* Cs5P5Se12 (P-4): r2SCAN+rVV10 electron effective mass mn* (density of states) 0.79 m₀, conduction-band effective DOS at 300 K 1.8e+19 cm⁻³, energy distance from the lowest conduction band to the next 0.01 eV, hole mass 1.5 m₀, hole density-of-states effective mass 1.6 m₀, hole effective density of states (Nv) at 300 K 5.1e+19 cm⁻³